DFT results

compound	space group	theory	remark	cell volume per atom [A^3/atom]
cubic CrPb4	Im-3m	GAM	not the ground state	34.7